DFT results

LAK on r2SCAN+rVV10 geometries predicts that 2H-MoTe2 (P63/mmc) with Sb on 2.08% of the Te sites (5.4×10²⁰ cm⁻³) (bulk layered crystal, periodic array of neutral dopants, at the undoped r2SCAN+rVV10 lattice, no spin-orbit coupling) (remark: not checked against measurements) has an energy of the conduction valley at K relative to the band edge in the undoped host of 0.172 eV, a doping-induced change in the energy of the K electron valley above the conduction band edge of 0.002 eV, an E<sub>VBM</sub> − E<sub>v</sub>(K) in the undoped host of 0.025 eV and a change on doping of the energy by which the K valence valley sits below E<sub>V</sub> of 0.025 eV.
r2SCAN on r2SCAN+rVV10 geometries predicts that O-doped 2H-MoTe<sub>2</sub> (P63/mmc, 6.25% of Te sites substituted, 1.6×10²¹ cm⁻³) (bulk layered crystal, periodic array of neutral dopants, at the undoped r2SCAN+rVV10 lattice, no spin-orbit coupling) (remark: not checked against measurements) has an energy of the conduction valley at K relative to the band edge in the undoped host of 0.139 eV, a doping-induced change in the energy of the K electron valley above the conduction band edge of -0.257 eV, an E<sub>VBM</sub> − E<sub>v</sub>(K) in the undoped host of 0.071 eV and a change on doping of the energy by which the K valence valley sits below E<sub>V</sub> of 0.321 eV.